At the DFT-PBE level, the (110) surface of rutile GeO2 in P42/mnm (15.6 Å film) (remark: doubtful: it includes the strain energy of another functional's geometry) shows a surface energy per unit area of 0.9 J/m^2.

According to PET-OMat-S (machine-learned potential), the (110) surface of CrCuInRu in P4mm (9.1 Å film) (remark: not the ground state; doubtful: the cells may differ in a second way, such as a distortion that only some of them made, so their differences needn't come from the stated change) has a surface energy per unit area of 1.0 J/m^2.